Calculated properties

Formula	Symmetry	Case	Theory	Remark	Minimum stable charge state [e]
B-Ta2O5	C2/c	interstitial Ti	DD-RSH-CAM	a lower state may be missing; a charge may not be stable; a further charge may be stable; this method missed its lab check	0.00